Computed values

| Crystal | Case | Functional | Remark | Result |
|---|---|---|---|---|
| aqueous cleavage of the Si-O bond of Si(OH)3-OC(O)CH3 (a cluster model of deposited SiO2) by water (helped by H3PO4) | with 3 extra explicit water molecules and 1 M etchant, via an associative route | ωB97M-V/SMD//B3LYP-D4 | this method missed its lab check; in ωB97M-V/SMD it lies below a neighboring minimum, so is no barrier from that side | ΔG of TS2 vs. separated reactants (H transfer, 25 °C) 38.5 kJ mol⁻¹ |
| reaction of the F⁻ anion with SnF3–OSn(OH)3 (model compound for SnO2) that cleaves the Sn–O linkage in water | pathway with the entering group first bound to the metal, at 1 M etchant with 3 more explicit waters | PBE0-D3(BJ)/SMD//B3LYP-D4 | this method missed its lab check; no saddle was found, so a constrained structure stands in for it; includes the metal's uptake of water; the metal may hold too few waters; forms with a further bridge, which can be much lower, were left out | Gibbs free energy of TS2 (Sn–O bond cleavage) relative to the separated reactants at 25 °C -105.5 kJ mol⁻¹ |
| Ga(OH)2(H2O)-OGa(OH)2(H2O) + H2C2O4 Ga-O bond-cleavage step in water, on a cluster model of Ga2O3 | pathway with the entering group first bound to the metal, at 1 M etchant with 3 more explicit waters | LC-ωPBE-D3(BJ)/SMD//B3LYP-D4 | this method missed its lab check; no saddle was found, so a constrained structure stands in for it; includes the metal's uptake of water; the metal may hold too few waters; forms with a further bridge, which can be much lower, were left out | ΔG(separated reactants → transition state 2) for forming the Ga–O bond at 25 °C -26.4 kJ mol⁻¹ |
| Ge cluster model Ge(GeH3)(OH)F-GeH3 undergoing Ge-Ge oxidation by HO2⁻ in water | stepwise oxidation mechanism, 3 additional explicit waters, etchant concentration 1 mol/L | ωB97M-V/C-PCM//B3LYP-D4 | this method missed its lab check; probably too high, as this functional overestimates saddles with a long O-O bond | Gibbs energy at 25 °C of the 2nd TS (forming bond Ge–O, breaking bonds Ge–Ge and O–O) minus that of the separated reactants 48.4 kJ mol⁻¹ |
| the aqueous cleavage of the Si-O bond of Si(OH)2F-OSiH3 (a cluster model of SiO2) by HF2⁻ | 2 further explicit waters, etchant at 1 mol/L, associative path | DLPNO-CCSD(T)/CBS//B3LYP-D4 plus ωB97M-V/SMD solvation | this method missed its lab check; in ωB97M-V/SMD it lies below a neighboring minimum, so is no barrier from that side; the vibrations don't confirm a saddle | ΔG of TS2 vs. separated reactants (H transfer, 25 °C) 22.4 kJ mol⁻¹ |
| Si-H bond breaking by aqueous HF2⁻ etchant on silicon (Si(SiH3)3-H cluster model) | A-type (associative) path, +1 explicit H2O, 1 M etchant | r2SCAN-D4/SMD//B3LYP-D4 | this method missed its lab check; no saddle was found, so a constrained structure stands in for it; with so few waters the separated reactants lie too high, so the etchant seems too reactive | Gibbs energy change from the separated reactants to transition state 2 (Si–H bond scission accompanied by hydrogen transfer) at 25 °C 88.4 kJ mol⁻¹ |
| the aqueous cleavage of the Si-Ge bond of Si(GeH3)3-GeH3 (a cluster model of SiGe) by OH⁻ with N(CH3)4⁺ | 3 further explicit waters, etchant at 1 mol/L, its parts already together, associative path | PBE0-D3(BJ)/SMD//B3LYP-D4 | this method missed its lab check; no saddle was found, so a constrained structure stands in for it | Gibbs free energy of TS2 (Si–Ge bond cleavage) relative to the separated reactants at 25 °C 57.1 kJ mol⁻¹ |
| wet-etch step in which OH⁻(aq) breaks the Si-Si bond of Si(OH)3-Si(GeH3)3 (cluster model of SiGe) | with 3 extra explicit water molecules and 1 M etchant, via an associative route | PBE0-D3(BJ)/SMD//B3LYP-D4 | this method missed its lab check; in ωB97M-V/SMD it lies below a neighboring minimum, so is no barrier from that side | Gibbs free energy of TS2 (Si–Si bond cleavage) relative to the separated reactants at 25 °C 10.7 kJ mol⁻¹ |
| aqueous reaction Ti(OSiH3)2(OH)-OSiH3 + H3PO4 (Ti–O cleavage, Ti silicate cluster model) | pathway with the entering group first bound to the metal, at 1 M etchant with 3 more explicit waters | ωB97M-V/SMD//B3LYP-D4 | this method missed its lab check; in ωB97M-V/SMD it lies below a neighboring minimum, so is no barrier from that side; includes the metal's uptake of water; the metal may hold too few waters; forms with a further bridge, which can be much lower, were left out | ΔG of TS2 vs. separated reactants (H transfer, 25 °C) -9.3 kJ mol⁻¹ |
| reaction Ge(GeH3)2(OH)-GeH3 + NH2O⁻ (Ge-Ge cleavage, aqueous, Ge cluster model) | with 3 extra explicit water molecules and 1 M etchant, via an associative route | ωB97M-V/SMD//B3LYP-D4 | this method missed its lab check; no saddle was found, so a constrained structure stands in for it | Gibbs free energy of TS2 (Ge–Ge bond cleavage) relative to the separated reactants at 25 °C 55.4 kJ mol⁻¹ |
| HF attack in aqueous solution that breaks the Si–Si bond of the silicon model compound SiH3-SiH3 | with 4 extra explicit water molecules and 1 M etchant, via an associative route | PBE0-D3(BJ)/SMD//B3LYP-D4 | this method missed its lab check; a structure keeps a stray imaginary mode | ΔG‡ measured from the separated reactants at 25 °C (TS2: Si–Si scission and H transfer) 104.4 kJ mol⁻¹ |
| aqueous-phase silicon–nitrogen bond hydrolysis assisted by NH3 in silicon nitride modeled as the Si(NH2)2F-N(SiH3)2 cluster | with 3 extra explicit water molecules and 1 M etchant, via an associative route | ωB97M-V/C-PCM//B3LYP-D4 | this method missed its lab check; in ωB97M-V/SMD it lies below a neighboring minimum, so is no barrier from that side | ΔG of TS2 vs. separated reactants (H transfer, 25 °C) 39.3 kJ mol⁻¹; G(TS3, H transfer) − G(isolated reactants) at 25 °C 31.0 kJ mol⁻¹; free energy of the H-transfer transition state TS4 relative to the isolated reactants at 25 °C 41.6 kJ mol⁻¹; G(TS6) − G(separated reactants), H transfer, 25 °C 36.0 kJ mol⁻¹ |